## HgZnSSe (R3m, No. 160), neutral vacancy on the selenium sublattice, vs. pure elements, 28 atoms/cell
GGA-PBE results
defect formation energy: 1.75 eV